Relaxed structures from a DFT study of an extra S atom in amorphous MoN

They can include metastable forms, forms that only their symmetry keeps from distorting, and reference structures, such as a clean host or a free molecule. Many lattices were held, and may come from another functional. Learned potentials proposed many of the starting structures, and made any amorphous part.

A cell of the glass with one added S atom (56 Mo, 56 N and 1 S atoms), relaxed in r2SCAN:
113
Lattice="10.9723 0.0821 -0.1936 0.0798 10.902 0.2271 -0.1949 0.2266 11.0005" pbc="T T T"
N 4.068 0.068 -0.03
Mo 9.336 6.581 0.029
Mo 0.974 3.458 0.144
N 8.873 8.473 0.106
N 1.998 5.275 0.317
Mo 8.944 0.955 0.404
Mo 5.815 9.778 0.38
Mo 8.189 3.757 0.545
N 1.242 7.657 0.466
Mo 5.739 2.805 0.648
N 0.566 10.105 0.82
N 4.38 8.438 1.109
Mo 3.097 6.807 1.165
N 7.571 10.523 1.242
Mo 1.058 0.927 1.516
N 4.08 3.663 1.482
N 6.705 6.838 1.639
Mo 0.562 6.123 1.672
Mo 7.973 8.575 1.947
Mo 5.444 5.146 2.022
N 10.052 1.088 2.096
N 1.073 3.038 2.083
N 9.62 6.996 2.082
Mo 1.458 8.87 2.112
Mo 3.712 10.282 2.091
N 5.869 1.76 2.362
N 8.808 3.857 2.378
N 2.834 1.067 2.468
Mo 2.627 4.542 2.503
Mo 8.074 5.719 2.644
Mo 5.564 8.147 2.736
N 3.989 6.282 3.035
Mo 6.506 10.735 2.989
N 10.904 9.201 3.183
Mo 6.966 3.217 3.364
Mo 9.605 2.45 3.611
N 0.934 5.536 3.647
N 2.742 9.005 3.739
N 8.085 9.602 3.674
Mo 4.407 1.44 3.887
Mo 1.687 2.121 3.857
N 6.454 5.156 3.867
Mo 10.654 7.254 3.87
Mo 9.726 10.665 3.851
N 3.314 3.367 4.051
Mo 2.405 6.951 4.204
N 8.929 6.174 4.484
N 1.278 0.414 4.815
N 5.891 8.168 4.788
Mo 8.123 7.962 4.858
N 5.929 10.96 4.866
N 5.804 2.504 5.045
N 8.355 3.465 5.038
Mo 5.081 6.233 4.992
N 0.119 2.759 5.113
Mo 4.315 9.626 5.051
Mo 1.685 4.319 5.178
Mo 1.003 9.238 5.214
Mo 7.812 1.502 5.311
N 10.115 8.303 5.556
N 3.228 5.684 5.667
Mo 10.687 0.914 5.783
Mo 7.607 5.36 5.767
Mo 4.235 3.511 5.933
N 8.992 10.823 5.862
Mo 2.698 0.846 6.334
Mo 9.893 3.752 6.347
N 5.745 4.727 6.33
N 0.21 5.222 6.292
Mo 5.241 0.924 6.377
N 2.747 9.496 6.412
N 2.332 2.895 6.653
Mo 2.798 7.494 6.764
Mo 6.091 8.204 6.781
Mo 0.347 7.063 7.104
N 5.288 9.958 7.247
N 8.894 5.278 7.318
Mo 9.754 9.43 7.26
S 8.096 2.208 7.672
N 7.862 8.576 7.713
Mo 1.402 4.383 7.904
Mo 5.528 5.922 7.868
N 4.457 7.612 7.912
N 10.709 11.101 7.93
N 10.812 3.224 8.083
Mo 1.494 9.859 8.086
N 1.903 6.287 8.323
Mo 7.904 6.623 8.296
Mo 3.547 2.536 8.374
N 2.464 0.805 8.47
N 0.19 8.34 8.756
Mo 6.153 1.847 8.895
Mo 4.324 10.678 8.911
Mo 9.775 4.71 9.108
Mo 10.283 1.56 9.335
N 2.827 9.269 9.505
Mo 7.824 9.453 9.507
N 2.278 3.603 9.629
N 5.023 3.228 9.658
N 4.731 5.96 9.714
N 6.288 10.896 9.652
Mo 0.587 6.509 9.914
Mo 4.241 7.986 9.898
N 8.041 5.399 10.022
N 9.171 10.95 10.019
Mo 10.45 9.25 10.233
N 6.208 8.279 10.254
N 1.04 1.738 10.625
N 9.779 3.25 10.623
Mo 3.727 4.538 10.582
Mo 2.023 10.892 10.618
N 7.267 2.251 10.767
Mo 6.39 6.239 10.791

A cell of the glass with one added S atom (56 Mo, 56 N and 1 S atoms), relaxed in r2SCAN:
113
Lattice="10.9723 0.0821 -0.1936 0.0798 10.902 0.2271 -0.1949 0.2266 11.0005" pbc="T T T"
N 4.128 0.131 0.024
Mo 9.421 6.673 -0.025
N 8.886 8.557 0.078
Mo 1.006 3.538 0.161
N 2.017 5.334 0.343
Mo 5.837 9.833 0.392
Mo 8.876 0.958 0.512
Mo 8.289 3.78 0.503
N 1.167 7.712 0.509
Mo 5.768 2.887 0.612
N 0.588 10.197 0.801
Mo 3.073 6.86 1.208
N 4.407 8.473 1.176
N 7.571 10.526 1.197
N 4.087 3.711 1.459
Mo 1.071 0.952 1.575
N 6.668 6.837 1.596
Mo 0.552 6.137 1.688
Mo 8.037 8.636 1.96
N 10.084 1.12 2.11
Mo 5.433 5.17 2.053
N 9.609 7.075 2.069
Mo 1.431 8.937 2.113
Mo 3.716 10.297 2.093
N 0.842 3.052 2.216
N 5.886 1.803 2.31
N 8.847 3.987 2.365
N 2.833 1.105 2.512
Mo 2.549 4.522 2.463
Mo 8.051 5.788 2.619
Mo 5.661 8.182 2.746
N 3.949 6.184 3.029
Mo 6.627 10.822 3.008
N 10.887 9.216 3.209
Mo 7.042 3.204 3.29
Mo 9.875 2.676 3.431
N 0.879 5.539 3.662
N 8.155 9.594 3.727
Mo 4.399 1.411 3.842
N 6.495 5.116 3.848
N 2.691 9.007 3.759
Mo 9.751 10.732 3.818
Mo 1.659 2.061 3.944
Mo 10.618 7.258 3.878
N 3.213 3.404 4.053
Mo 2.388 6.95 4.124
N 8.923 6.168 4.484
N 5.893 8.206 4.793
N 5.855 10.933 4.829
N 1.321 0.369 4.879
N 5.775 2.546 4.929
N 8.498 3.361 4.939
Mo 5.044 6.287 4.946
Mo 8.106 7.933 4.925
Mo 4.263 9.614 5.048
N 0.109 2.765 5.218
Mo 1.597 4.327 5.236
Mo 0.992 9.221 5.246
Mo 7.828 1.519 5.357
N 3.152 5.717 5.634
N 10.11 8.304 5.558
Mo 7.577 5.237 5.721
Mo 10.715 0.9 5.823
N 9.018 10.861 5.84
Mo 4.201 3.523 5.862
N 5.642 4.783 6.233
Mo 5.302 0.955 6.328
N 0.161 5.369 6.299
Mo 2.692 0.886 6.371
Mo 9.928 3.873 6.443
N 2.749 9.428 6.425
N 2.346 2.929 6.699
Mo 2.883 7.43 6.815
Mo 6.054 8.236 6.799
N 7.125 1.511 7.168
Mo 0.303 7.148 7.176
N 5.239 9.999 7.247
Mo 9.735 9.421 7.278
N 7.825 8.602 7.687
S 7.881 4.038 7.805
Mo 5.529 5.962 7.807
Mo 1.308 4.401 7.895
N 4.463 7.673 7.983
N 10.736 11.094 7.959
N 10.806 3.066 8.086
Mo 8.003 6.516 8.124
Mo 1.555 9.867 8.1
N 1.874 6.322 8.326
Mo 3.646 2.58 8.39
N 2.524 0.876 8.501
Mo 6.295 1.937 8.82
N 0.209 8.442 8.806
Mo 4.383 10.757 8.92
Mo 9.865 4.667 9.089
Mo 10.557 1.534 9.401
N 2.354 3.726 9.538
N 2.867 9.325 9.541
Mo 7.835 9.533 9.457
N 5.084 3.329 9.634
N 4.794 6.029 9.706
N 6.325 10.962 9.653
Mo 0.671 6.62 9.945
N 8.17 5.541 10.023
Mo 4.283 8.047 9.967
N 9.16 11.15 10.029
Mo 10.425 9.407 10.209
N 6.234 8.33 10.287
N 9.843 3.241 10.621
Mo 3.763 4.611 10.563
Mo 2.059 10.962 10.602
N 7.289 2.293 10.716
N 1.267 1.888 10.776
Mo 6.462 6.269 10.755

A cell of the glass with one added S atom (56 Mo, 56 N and 1 S atoms), relaxed in r2SCAN:
113
Lattice="10.7448 -0.1602 0.0032 -0.1584 11.0033 0.1257 0.0035 0.1262 10.7966" pbc="T T T"
Mo 0.883 5.961 0.068
N 4.262 9.192 0.12
Mo 7.901 3.838 0.158
N 2.306 3.929 0.213
Mo 6.158 5.807 0.478
N 2.04 7.903 0.615
N 1.49 10.55 0.699
N 7.79 1.894 0.764
Mo 0.251 8.871 0.756
Mo 8.43 9.843 0.848
N 5.949 3.72 0.921
N 3.99 0.713 0.99
N 8.163 5.732 1.032
Mo 0.072 0.686 1.136
N 4.188 5.859 1.125
Mo 3.93 3.786 1.375
Mo 5.969 9.289 1.402
Mo 5.735 1.749 1.536
Mo 3.08 9.681 1.708
Mo 0.905 3.661 1.769
N 6.101 7.404 1.903
N 9.29 8.362 1.938
N 0.987 5.677 2.047
Mo 2.706 6.652 2.191
N 9.078 0.04 2.307
Mo 2.676 1.316 2.412
Mo 8.739 2.217 2.485
N 9.742 3.935 2.615
Mo 10.409 6.864 2.717
Mo 8.054 5.007 2.87
N 0.96 0.338 3.019
N 4.192 2.523 3.077
N 6.875 1.621 3.227
Mo 5.332 6.095 3.209
Mo 7.704 7.758 3.22
N 2.983 8.369 3.166
Mo 10.223 9.584 3.424
Mo 7.127 10.614 3.516
N 3.337 10.754 3.648
N 1.082 3.877 3.935
Mo 3.017 3.97 3.89
N 6.388 4.494 3.908
Mo 0.375 2.048 3.998
N 3.276 5.969 4.043
Mo 5.132 0.919 4.133
Mo 4.652 9.276 4.161
N 6.071 7.527 4.527
N 9.308 2.312 4.637
Mo 9.99 4.541 4.6
N 0.277 6.399 4.561
N 8.443 9.088 4.572
Mo 1.847 7.629 4.743
Mo 7.427 2.97 4.837
Mo 1.818 0.235 4.918
N 0.857 9.392 5.041
N 6.2 10.434 5.3
Mo 7.086 5.81 5.363
Mo 10.043 7.784 5.44
N 5.676 2.248 5.58
N 3.672 8.324 5.782
N 3.498 0.879 5.851
N 3.294 3.546 5.876
N 0.931 1.851 6.004
Mo 3.493 5.567 5.978
N 8.856 6.132 6.081
N 5.363 5.608 6.341
Mo 9.672 1.157 6.461
N 10.659 4.305 6.59
Mo 5.561 7.735 6.6
Mo 7.732 9.656 6.623
Mo 4.213 10.178 6.587
N 8.005 2.533 6.743
Mo 6.754 0.908 6.786
N 0.915 7.494 6.813
Mo 1.631 3.579 6.986
Mo 4.462 2.276 7.081
Mo 0.611 9.603 7.184
Mo 8.74 4.309 7.256
N 9.407 8.646 7.278
Mo 2.287 0.798 7.635
N 5.923 9.713 7.614
Mo 2.892 7.525 7.685
N 8.44 0.203 7.825
N 2.656 9.663 7.793
N 0.195 0.479 7.897
Mo 0.699 5.874 7.944
Mo 8.172 7.078 7.875
N 4.606 3.919 8.193
Mo 5.42 5.757 8.366
N 5.869 1.447 8.6
N 9.514 5.71 8.597
N 1.845 2.628 8.708
N 4.736 7.686 8.659
N 7.669 3.521 8.991
Mo 2.937 4.524 9.092
Mo 9.472 9.896 9.129
Mo 6.535 8.575 9.216
N 2.189 6.398 9.308
N 3.365 0.559 9.354
Mo 0.131 1.747 9.443
N 6.926 6.509 9.44
N 0.493 9.27 9.392
Mo 7.713 1.532 9.622
Mo 5.688 3.246 9.743
N 8.525 8.27 9.816
Mo 2.366 9.768 9.869
Mo 5.224 0.372 10.217
Mo 3.747 7.299 10.347
N 9.404 0.487 10.363
Mo 9.278 6.494 10.371
N 6.751 10.239 10.447
S 10.321 3.806 10.515
Mo 2.644 2.021 10.642

A cell of the glass after its guest was taken out (56 Mo and 56 N atoms), relaxed in r2SCAN:
112
Lattice="10.7448 -0.1602 0.0032 -0.1584 11.0033 0.1257 0.0035 0.1262 10.7966" pbc="T T T"
N 4.213 9.18 0.149
N 2.215 3.866 0.178
Mo 8.234 3.783 0.452
Mo 6.135 5.749 0.492
N 7.659 1.757 0.638
N 1.984 7.82 0.65
N 1.499 10.651 0.624
Mo 0.256 8.895 0.708
Mo 8.441 9.856 0.816
N 6.037 3.713 0.925
N 4.005 0.702 0.97
N 8.073 5.798 1.083
Mo 0.068 0.752 1.211
N 4.188 5.838 1.174
Mo 3.889 3.771 1.359
Mo 5.941 9.274 1.411
Mo 5.701 1.752 1.527
Mo 0.825 3.621 1.635
Mo 3.024 9.694 1.719
N 6.088 7.403 1.916
N 9.302 8.351 1.905
N 0.92 5.631 1.953
N 9.558 3.855 2.154
Mo 2.652 6.591 2.201
N 9.066 -0.003 2.316
Mo 2.668 1.29 2.389
Mo 8.644 2.095 2.406
Mo 10.385 6.837 2.715
Mo 8.032 5.025 2.929
N 0.971 0.248 3.004
N 4.124 2.522 3.099
N 2.967 8.336 3.148
N 6.842 1.621 3.243
Mo 5.328 6.097 3.237
Mo 7.689 7.742 3.252
Mo 10.213 9.539 3.433
Mo 7.109 10.587 3.498
N 3.349 10.735 3.621
N 0.983 3.837 3.75
Mo 0.313 1.986 3.892
Mo 2.925 3.949 3.891
N 6.387 4.52 3.969
Mo 5.12 0.908 4.133
N 3.256 5.938 4.063
Mo 4.628 9.236 4.155
Mo 10.022 4.456 4.473
N 9.27 2.282 4.567
N 0.226 6.373 4.559
N 6.09 7.501 4.57
N 8.432 9.103 4.586
Mo 1.83 7.586 4.74
Mo 1.833 0.206 4.895
Mo 7.436 2.996 4.862
N 0.864 9.373 5.044
N 6.185 10.443 5.302
Mo 7.099 5.81 5.447
Mo 10.041 7.771 5.467
N 5.681 2.261 5.577
N 3.493 0.89 5.819
N 3.697 8.296 5.778
N 0.918 1.828 5.912
N 3.295 3.539 5.869
Mo 3.48 5.546 6.008
N 8.833 6.214 6.247
N 10.611 4.347 6.45
N 5.357 5.574 6.391
Mo 9.637 1.343 6.547
Mo 4.259 10.2 6.533
Mo 7.714 9.655 6.636
Mo 5.552 7.722 6.661
Mo 6.772 0.944 6.795
N 8.011 2.662 6.801
N 0.945 7.478 6.784
Mo 1.559 3.515 6.959
Mo 4.466 2.295 7.068
Mo 0.678 9.59 7.2
N 9.427 8.694 7.294
Mo 8.825 4.42 7.403
Mo 2.313 0.783 7.608
N 5.917 9.717 7.63
Mo 2.897 7.523 7.701
N 8.464 0.193 7.81
N 0.206 0.471 7.809
N 2.744 9.649 7.777
Mo 0.721 5.804 7.853
Mo 8.245 7.113 7.993
N 4.623 3.868 8.314
Mo 5.406 5.749 8.42
N 5.965 1.482 8.629
N 1.866 2.604 8.685
N 4.72 7.685 8.716
N 9.72 5.712 8.866
Mo 2.896 4.527 9.107
Mo 9.553 9.915 9.14
N 7.817 3.642 9.187
Mo 6.509 8.597 9.222
N 3.46 0.619 9.284
Mo 0.102 1.782 9.275
N 2.156 6.431 9.302
N 0.563 9.28 9.381
Mo 7.93 1.626 9.478
N 6.918 6.548 9.503
Mo 5.87 3.29 9.766
N 8.486 8.391 9.847
Mo 2.435 9.864 9.843
Mo 5.264 0.388 10.2
N 9.501 0.523 10.346
Mo 3.691 7.266 10.379
Mo 9.221 6.656 10.543
N 6.736 10.232 10.475
Mo 2.602 1.948 10.622
Mo 0.796 6.198 10.829

A cell of the glass after its guest was taken out (56 Mo and 56 N atoms), relaxed in r2SCAN:
112
Lattice="10.7448 -0.1602 0.0032 -0.1584 11.0033 0.1257 0.0035 0.1262 10.7966" pbc="T T T"
N 2.035 3.967 0.132
Mo 9.031 3.557 0.172
Mo 6.003 5.647 0.343
Mo -0.089 8.515 0.338
N 1.966 0.125 0.639
N 7.732 1.956 0.846
N 5.757 3.701 0.839
N 7.945 5.35 0.822
N 1.933 8.205 0.762
Mo 8.569 9.911 0.865
N 4.766 0.178 1.087
N 4.152 5.891 1.18
Mo 0.149 0.824 1.268
Mo 3.756 3.753 1.255
Mo 5.921 9.485 1.425
Mo 5.759 1.814 1.59
Mo 0.826 3.624 1.744
N 6.133 7.532 1.809
Mo 3.165 9.694 1.766
N 0.898 5.71 1.913
N 9.271 8.389 2.029
Mo 2.622 6.735 2.12
N 9.627 3.947 2.209
Mo 2.728 1.258 2.285
N 9.102 0.045 2.392
Mo 8.804 2.164 2.489
Mo 10.317 6.827 2.736
Mo 8.012 5.065 2.806
N 0.982 0.218 3.037
N 4.186 2.555 3.003
Mo 5.328 6.184 3.08
Mo 7.645 7.734 3.223
N 3.033 8.362 3.21
N 6.915 1.663 3.277
Mo 10.193 9.549 3.496
Mo 7.175 10.634 3.578
N 3.396 10.803 3.657
N 1.027 3.875 3.848
N 6.34 4.566 3.812
Mo 0.407 1.977 3.915
Mo 2.988 3.995 3.851
N 3.325 5.934 3.976
Mo 5.154 0.952 4.145
Mo 4.645 9.26 4.269
Mo 9.996 4.512 4.491
N 9.337 2.391 4.593
N 0.265 6.387 4.55
N 6.044 7.503 4.55
N 8.409 9.102 4.624
Mo 1.874 7.581 4.735
Mo 7.428 3.068 4.806
Mo 1.905 0.191 4.896
N 0.939 9.352 5.093
Mo 7.009 5.831 5.354
N 6.187 10.506 5.358
Mo 10.074 7.788 5.479
N 5.693 2.318 5.573
N 3.335 3.59 5.839
N 3.51 0.876 5.878
N 0.944 1.809 5.898
N 3.666 8.215 5.856
Mo 3.423 5.641 6.004
N 8.71 6.321 5.975
Mo 9.633 1.199 6.353
N 5.322 5.612 6.389
N 10.46 4.327 6.513
Mo 7.736 9.661 6.643
N 8.051 2.631 6.744
Mo 5.567 7.783 6.713
Mo 4.223 10.199 6.676
Mo 6.771 0.989 6.782
Mo 1.563 3.59 6.809
N 0.942 7.412 6.791
Mo 4.472 2.3 7.074
Mo 0.714 9.526 7.243
N 9.41 8.64 7.308
N 0.194 0.376 7.691
Mo 2.277 0.799 7.707
Mo 8.144 7.095 7.706
N 5.946 9.757 7.688
N 8.446 0.266 7.779
Mo 0.661 5.738 7.84
Mo 2.859 7.534 7.791
N 2.728 9.688 7.939
Mo 9.289 3.503 8.085
N 4.465 3.864 8.31
Mo 5.256 5.768 8.401
N 1.681 2.724 8.546
N 6.022 1.513 8.629
N 4.748 7.746 8.751
Mo 9.402 9.922 8.967
Mo 10.61 1.607 9.077
Mo 2.768 4.658 9.078
N 7.705 3.549 9.327
Mo 6.568 8.668 9.3
N 0.543 9.236 9.347
N 3.406 0.802 9.383
N 10.037 5.007 9.396
N 1.98 6.561 9.408
N 6.918 6.584 9.367
Mo 7.856 1.526 9.724
Mo 5.75 3.304 9.705
Mo 5.177 0.108 9.931
Mo 2.347 9.951 10.008
N 8.658 8.442 10.112
Mo 8.957 6.491 10.307
N 9.62 0.458 10.384
Mo 2.136 2.085 10.43
Mo 3.572 7.341 10.36
N 6.904 10.363 10.515
Mo 0.603 6.023 10.778
N 4.193 9.26 10.852

A cell of the glass with one added S atom (56 Mo, 56 N and 1 S atoms), relaxed in r2SCAN:
113
Lattice="10.7448 -0.1602 0.0032 -0.1584 11.0033 0.1257 0.0035 0.1262 10.7966" pbc="T T T"
Mo 8.862 3.633 0.083
N 1.957 3.966 0.119
Mo 5.921 5.642 0.423
Mo 0.003 8.544 0.516
N 2.017 0.121 0.653
N 2.006 8.289 0.737
N 7.718 2.004 0.886
N 10.225 2.479 0.924
N 7.914 5.329 0.906
Mo 8.564 9.921 0.94
N 5.701 3.721 0.972
N 4.753 0.225 1.207
Mo 3.695 3.717 1.231
N 4.075 5.894 1.2
Mo 0.194 0.805 1.274
Mo 5.907 9.548 1.48
Mo 5.799 1.835 1.673
N 6.089 7.56 1.816
Mo 3.192 9.747 1.756
Mo 0.86 3.725 1.887
N 9.206 8.272 1.92
N 1.011 5.722 1.988
Mo 2.628 6.865 2.123
Mo 2.731 1.325 2.322
N 9.136 0.053 2.394
Mo 8.935 2.33 2.541
Mo 8.014 4.977 2.817
Mo 10.315 6.724 2.76
N 4.212 2.602 3.047
N 1.002 0.183 3.053
Mo 5.286 6.209 3.126
Mo 7.59 7.834 3.208
N 2.946 8.501 3.245
N 6.987 1.729 3.352
Mo 10.208 9.524 3.454
Mo 7.176 10.697 3.592
N 3.407 10.93 3.692
Mo 3.081 4.037 3.896
Mo 0.49 1.963 3.971
N 1.137 3.85 3.96
N 6.396 4.616 3.967
N 3.326 6.009 3.969
Mo 5.184 1.029 4.212
N 8.794 6.3 4.243
Mo 10.078 4.463 4.426
N 5.886 7.755 4.449
Mo 4.556 9.357 4.354
N 9.405 2.409 4.614
N 0.432 6.323 4.574
N 8.405 9.199 4.563
Mo 7.473 3.062 4.834
Mo 1.878 7.662 4.762
Mo 1.942 0.119 4.92
Mo 6.963 6.182 5.177
N 0.739 9.364 5.189
Mo 10.069 7.657 5.413
N 6.159 10.534 5.37
N 5.727 2.404 5.655
N 3.503 0.946 5.888
N 3.262 3.647 5.899
N 3.589 8.215 5.915
N 0.976 1.729 5.97
Mo 3.384 5.702 5.984
N 5.228 5.82 6.32
Mo 9.664 1.147 6.356
N 10.453 4.321 6.548
Mo 7.736 9.665 6.575
N 8.141 2.498 6.727
Mo 5.559 7.893 6.73
Mo 4.225 10.282 6.712
Mo 6.774 0.963 6.818
N 0.817 7.348 6.838
Mo 1.529 3.586 6.927
Mo 4.475 2.314 7.105
S 7.589 5.089 7.226
N 9.384 8.622 7.215
Mo 0.675 9.343 7.435
Mo 2.222 0.76 7.604
N 8.449 0.22 7.733
N 5.956 9.826 7.725
N 0.175 0.307 7.78
Mo 2.707 7.658 7.82
Mo 8.016 7.264 7.897
Mo 0.579 5.707 7.97
N 2.792 9.706 7.976
Mo 9.315 3.444 8.077
N 4.571 3.869 8.34
Mo 5.364 5.729 8.367
N 1.783 2.62 8.608
N 4.68 7.669 8.648
N 5.983 1.524 8.653
Mo 9.31 9.922 9.047
Mo 10.711 1.574 9.131
Mo 2.825 4.623 9.099
N 3.393 0.689 9.293
N 7.678 3.413 9.268
N 1.992 6.498 9.425
Mo 6.429 8.706 9.367
N 9.967 5.041 9.464
N 6.81 6.593 9.545
N 0.411 9.142 9.454
Mo 7.841 1.436 9.769
Mo 5.783 3.282 9.827
N 8.408 8.333 9.81
Mo 2.331 9.892 9.969
Mo 5.16 0.278 10.055
Mo 3.587 7.341 10.344
N 9.618 0.425 10.378
Mo 2.389 2.067 10.528
Mo 8.97 6.534 10.475
N 6.857 10.39 10.561
N 4.268 9.298 10.797
Mo 0.598 6.006 10.852

A cell of the glass after its guest was taken out (56 Mo and 56 N atoms), relaxed in r2SCAN:
112
Lattice="10.7448 -0.1602 0.0032 -0.1584 11.0033 0.1257 0.0035 0.1262 10.7966" pbc="T T T"
Mo 8.827 3.679 0.046
N 1.944 3.954 0.128
Mo 5.992 5.632 0.345
Mo -0.081 8.52 0.451
N 1.95 0.087 0.621
N 7.681 2.036 0.845
N 1.919 8.239 0.764
N 10.189 2.522 0.925
N 7.933 5.435 0.887
Mo 8.535 9.949 0.904
N 5.689 3.758 1.021
N 4.684 0.226 1.204
N 4.162 5.896 1.229
Mo 0.167 0.845 1.278
Mo 3.681 3.717 1.254
Mo 5.876 9.574 1.468
Mo 5.765 1.841 1.631
Mo 3.154 9.713 1.755
Mo 0.828 3.751 1.9
N 6.064 7.634 1.88
N 0.994 5.752 1.962
N 9.253 8.376 2.034
Mo 2.668 6.829 2.145
Mo 2.701 1.297 2.299
N 9.116 0.095 2.418
Mo 8.885 2.366 2.526
Mo 8.036 4.997 2.782
Mo 10.31 6.744 2.764
N 0.982 0.191 3.051
N 4.155 2.576 3.05
Mo 5.364 6.204 3.132
Mo 7.577 7.897 3.222
N 6.941 1.776 3.311
N 2.997 8.453 3.26
Mo 10.176 9.563 3.506
Mo 7.187 10.742 3.589
N 3.408 10.893 3.696
Mo 3.047 4.02 3.935
Mo 0.453 1.949 3.968
N 1.109 3.844 3.977
N 6.454 4.672 3.964
N 3.379 5.97 3.976
N 8.785 6.397 4.15
Mo 5.178 1.023 4.199
Mo 10.056 4.482 4.447
Mo 4.57 9.319 4.4
N 5.945 7.655 4.548
N 9.376 2.421 4.598
N 0.433 6.322 4.561
N 8.374 9.252 4.612
Mo 7.468 3.099 4.836
Mo 1.886 7.659 4.772
Mo 1.948 0.097 4.909
N 0.719 9.343 5.202
Mo 7.124 6.13 5.404
Mo 10.036 7.619 5.436
N 6.158 10.545 5.389
N 5.717 2.409 5.628
N 3.496 0.941 5.888
N 3.337 3.614 5.918
N 3.595 8.04 5.916
N 0.972 1.721 5.958
Mo 3.474 5.684 5.995
Mo 9.636 1.163 6.35
N 5.38 5.669 6.385
N 10.48 4.312 6.529
Mo 7.746 9.605 6.642
N 8.104 2.581 6.723
Mo 5.567 7.826 6.743
Mo 4.273 10.317 6.717
Mo 6.764 0.987 6.787
N 0.846 7.339 6.811
Mo 1.573 3.596 6.873
Mo 4.484 2.298 7.101
N 9.386 8.538 7.302
Mo 0.73 9.313 7.451
Mo 2.194 0.761 7.585
N 8.407 0.241 7.724
Mo 8.053 7.053 7.676
N 5.971 9.71 7.715
N 0.143 0.282 7.761
Mo 2.739 7.679 7.832
Mo 0.601 5.711 7.937
Mo 9.312 3.486 8.031
N 2.835 9.718 7.967
N 4.546 3.85 8.369
Mo 5.303 5.719 8.409
N 1.727 2.631 8.586
N 5.993 1.537 8.656
N 4.693 7.667 8.714
Mo 9.256 9.949 9.039
Mo 10.651 1.595 9.084
Mo 2.791 4.599 9.094
N 7.662 3.517 9.18
N 3.374 0.699 9.28
Mo 6.564 8.608 9.311
N 9.973 5.034 9.411
N 2.027 6.488 9.42
N 6.955 6.519 9.363
N 0.38 9.161 9.421
Mo 7.825 1.501 9.726
Mo 5.793 3.31 9.853
Mo 2.312 9.894 9.946
Mo 5.148 0.292 10.061
N 8.558 8.483 10.212
N 9.591 0.46 10.367
Mo 8.978 6.539 10.369
Mo 3.584 7.336 10.405
Mo 2.344 2.052 10.514
N 6.808 10.367 10.507
Mo 0.606 6.013 10.823
N 4.198 9.306 10.824

A cell of the glass with one added S atom (56 Mo, 56 N and 1 S atoms), relaxed in r2SCAN:
113
Lattice="10.7086 -0.1 0.0716 -0.1026 10.9408 0.0457 0.0728 0.0452 10.838" pbc="T T T"
Mo 4.984 2.883 0.081
Mo 5.595 8.133 0.082
Mo 0.006 10.488 0.246
N 1.797 2.517 0.506
Mo 2.899 4.194 0.573
Mo 10.422 5.364 0.753
N 2.033 10.744 0.761
Mo 1.926 7.023 0.917
Mo 7.958 2.847 0.973
N 6.41 1.384 1.101
Mo 10.577 2.051 1.139
N 3.712 8.216 1.074
Mo 7.89 10.856 1.165
N 8.5 4.804 1.514
N 6.182 6.513 1.49
N 6.154 9.622 1.61
Mo 7.582 8.128 1.765
N 4.022 2.822 1.879
Mo 2.511 1.34 2.05
N 0.414 4.007 1.979
N 3.215 5.743 1.973
Mo 10.156 8.067 2.052
N 8.863 1.454 2.245
N 0.513 6.523 2.338
Mo 2.749 9.398 2.431
N 6.764 3.39 2.737
Mo 4.673 6.962 2.749
N 0.698 9.601 2.652
N 8.716 9.654 2.704
N 4.066 0.114 2.778
Mo 6.995 5.312 3.006
N 8.579 6.857 3.034
Mo 10.363 0.178 3.075
Mo 5.448 1.817 3.099
Mo 9.754 5.058 3.197
Mo 3.892 4.282 3.362
N 1.436 1.025 3.717
Mo 0.952 3.082 3.667
Mo 2.196 6.672 3.673
Mo 5.327 9.731 3.719
Mo 7.885 2.09 3.924
N 6.675 0.392 4.068
N 9.603 3.268 4.109
N 2.1 4.641 4.311
N 6.575 8.249 4.421
Mo 1.01 9.062 4.599
Mo 3.16 0.36 4.692
N 4.109 6.597 4.651
Mo 8.034 9.833 4.688
N 5.031 3.12 4.829
N 9.263 0.635 4.879
N 7.117 5.298 5.035
N 9.781 5.815 5.092
Mo 8.213 7.269 5.106
Mo 3.555 8.455 5.102
N 9.717 8.674 5.154
Mo 3.108 3.229 5.54
Mo 5.202 5.153 5.481
Mo 0.381 0.91 5.635
Mo 8.553 4.018 5.598
Mo 0.776 5.426 5.707
N 1.485 7.328 5.699
Mo 5.873 1.241 5.76
N 1.134 2.701 5.788
N 7.431 2.372 5.934
N 1.565 10.379 6.045
Mo 5.999 8.884 6.315
N 3.91 1.257 6.438
Mo 8.513 0.531 6.898
N 3.821 4.509 7
N 8.422 6.876 7.048
N 4.012 9.181 6.969
N 5.504 6.777 7.053
Mo 9.038 8.935 7.107
N 6.282 10.725 7.22
Mo 2.039 8.583 7.279
N 10.273 1.403 7.546
Mo 0.34 3.49 7.509
N 8.959 3.765 7.56
N 0.454 5.606 7.739
N 5.955 3.174 8.034
N 0.052 8.72 8.01
Mo 4.422 0.054 8.111
Mo 0.484 10.72 8.067
Mo 4.025 2.642 8.156
Mo 5.439 5.107 8.291
Mo 9.111 5.584 8.281
N 2.648 6.85 8.329
Mo 2.296 4.863 8.448
Mo 7.053 7.424 8.402
N 1.921 2.655 8.479
Mo 4.375 7.808 8.492
N 7.809 1.282 8.667
N 2.352 10.466 8.685
Mo 7.59 3.264 9.082
Mo 7.105 10.23 9.072
Mo 0.816 7.131 9.299
Mo 9.661 1.172 9.507
N 4.047 4.232 9.664
N 5.648 6.536 9.697
N 4.426 9.449 9.725
Mo 2.386 1.288 9.831
N 4.472 1.321 9.791
S 9.905 3.47 10.101
N 9.408 6.348 10.104
N 8.796 10.373 10.306
N 1.574 5.427 10.424
Mo 2.527 9.196 10.412
Mo 8.979 8.343 10.484
N 6.656 4.045 10.743
Mo 7.387 5.994 10.709
Mo 5.55 10.837 10.809
N 0.444 8.491 10.869
